According to r²SCAN, Al4CoFe3 in P4/mmm, no. 123 has a mean energy of a set of vacancies of 1.79 eV.
According to r²SCAN, the (001) surface of GdCd5AlSn5Sb3As9 in P1 has a surface energy of 0.55 J/m2.
At the PBEsol level, Hf3GeSi5 in Cmcm, no. 63 shows a volume of 16.1 Å³/atom.
At the HSE06 level, TiZn2ON2 in P6_3mc, no. 186 shows a formation energy of -1.16 eV/atom.
According to r2SCAN+rVV10, Cu2Ca3O4Cl2 in I4/mmm, no. 139 has a bulk modulus of 84 GPa.
At the r²SCAN level, the (112) surface plane of Co2UB2 in I4/mmm, no. 139 shows a surface energy of 2.34 J/m2.
According to r²SCAN, GaNi3CoGe3 in R3, no. 146 has a density of 8.79 g/cm³, an energy above competing phases of 92 meV/atom, a cohesive energy of 4.31 eV/atom and a states at Fermi level of 0.45 per eV per atom.
At the r²SCAN level, SrBaC3 in C2/m, no. 12 shows a shear modulus of 22 GPa and a Young's modulus of 58 GPa.
According to HSE06, MnLaSi in Pnma, no. 62 has a volume of 22.8 Å³/atom.
At the r²SCAN level, TiSi8N12 in P2_1/m, no. 11 shows a magnetic moment of 0.00 μB/atom.
According to r2SCAN+rVV10, Ga2Ru3Sb5 in I-43m, no. 217 has a volume of 19.3 Å³/atom.
According to r2SCAN+rVV10, CaPb2MgTe2O12 in Cmm2 has a bulk modulus of 149 GPa.
According to derived from HSE06, and from the study of self-trapping (r2SCAN, with the carrier's self-interaction removed), CeRb2O3 in C2/m, no. 12 has a calculated band gap less the depth of the self-trapped hole's level of 2.19 eV.
At the r²SCAN level, Pd8InB in P-31m shows a magnetic moment of 0.00 μB/atom.
According to MS2, Y2Pt5Ga4 in P-3m1 has a magnetic moment of 0.00 μB/atom.
According to r²SCAN, FeSn(BO3)2 in R-3 has a density of 4.95 g/cm³, an energy above competing phases of 7 meV/atom and a cohesive energy of 5.86 eV/atom.